DFT results

We ran PBE on CoNiSi2 (space group Pmn21) (-1.5% biaxial strain in the (100) plane) and found that its cell volume per atom is 11.9 Å3/atom.
When ScTaO4 (space group I-4m2) is calculated with MACE-MPA-0+D3(BJ) (machine-learned potential), the cell volume per atom is 13.3 Å3/atom.
When MnP-type PtGe (space group Pnma) is calculated with PBEsol, the density of states within about 0.4 eV of the Fermi energy is 0.288 states/eV per atom.
When indium arsenide (space group Pa-3) is calculated with PBE, the Vickers hardness (empirical model) is 3.854 GPa, the isotropic aggregate V_P is 3.740 km/s, the transverse sound velocity v_t of the polycrystalline aggregate is 2.084 km/s and the Θ_D (elastic) is 230.8 K. As measured, InAs (F-43m) has a Knoop hardness of 380 kgf/mm², or 3.73 GPa (25 g load, orientation-dependent), a longitudinal speed of sound of 4.35 km/s and a transverse speed of sound of 2.35 km/s. As measured, InAs (sphalerite, F-43m) has a Debye temperature of 249 K (0 K).